Calculated properties

DFT-r2SCAN predicts that monoclinic Na2LaSbSe4 [No. 10] has a direction-averaged hole mass mh (harmonic mean) of 0.446 m0.
rev-vdW-DF2 gives monoclinic LiAuH2S2 [No. 6] a direction-averaged hole mass mh (harmonic mean) of 0.351 m0.
DFT (LDA) predicts that tetragonal SrGeS2 [No. 123] has a direction-averaged hole mass mh (harmonic mean) of 0.093 m0, an arithmetic mean of the Voigt and Reuss shear moduli of 36.22 GPa, a Hill Young's modulus EH of 91.33 GPa, an elastic constant C11 of 116.5 GPa and an elastic constant C12 of 56.43 GPa.
DFT-r2SCAN predicts that rhombohedral K2CdSnBr6 [No. 146] has a direction-averaged hole mass mh (harmonic mean) of 0.848 m0, an arithmetic mean of the Voigt and Reuss shear moduli of 6.95 GPa, a Hill Young's modulus EH of 19.00 GPa, an elastic constant C11 of 37.53 GPa and an elastic constant C12 of 23.63 GPa.
LMBJ gives rhombohedral Al6Si5 [No. 167] a direction-averaged hole mass mh (harmonic mean) of 0.377 m0.
mBJ predicts that ZnIn2GeO6 [R3] has a direction-averaged hole mass mh (harmonic mean) of 2.082 m0.
DFT-PBEsol predicts that Al4CO4 [Cmc21] (+2% biaxial strain in the (001) plane, other dimensions held) (remark: doubtful) has a direction-averaged hole mass mh (harmonic mean) of 7.498 m0.
r2SCAN+D4 gives orthorhombic C7H9N [No. 43] (remark: doubtful) a direction-averaged hole mass mh (harmonic mean) of 3.630 m0.
DFT-PBEsol gives orthorhombic Mg3P2O8 [No. 64] (using the Mg3V2O8 cell parameters) (remark: doubtful) a direction-averaged hole mass mh (harmonic mean) of 2.906 m0.
PBEsol+D4 gives C3H3BrO2 [Cmc21] (at 1 GPa) a direction-averaged hole mass mh (harmonic mean) of 3.911 m0.
BEEF-vdW gives rhombohedral NaRhS2 [No. 160] a direction-averaged hole mass mh (harmonic mean) of 1.500 m0, an arithmetic mean of the Voigt and Reuss shear moduli of 28.73 GPa, a Hill Young's modulus EH of 75.69 GPa, an elastic constant C11 of 142.2 GPa and an elastic constant C12 of 48.69 GPa.
rVV10 predicts that triclinic C28H24N2O4S4 [No. 2] (under 2 GPa pressure) (remark: doubtful: the cell isn't fully relaxed) has a direction-averaged hole mass mh (harmonic mean) of 7.490 m0.
DFT-HSE06 predicts that orthorhombic WO3 [No. 60] (+1.2% strain applied along the [001] axis) (remark: doubtful) has a direction-averaged hole mass mh (harmonic mean) of 1.575 m0.
DFT-r2SCAN predicts that monoclinic Mg5HgO6 [No. 12] has a direction-averaged hole mass mh (harmonic mean) of 1.173 m0.
HLE17 predicts that monoclinic Ag2CdSiS3Te [No. 8] (+0.8% biaxial strain parallel to (001)) has a direction-averaged hole mass mh (harmonic mean) of 1.012 m0.
OFR2 gives triclinic C8H14O6Se2 [No. 2] (remark: doubtful) a direction-averaged hole mass mh (harmonic mean) of 4.054 m0.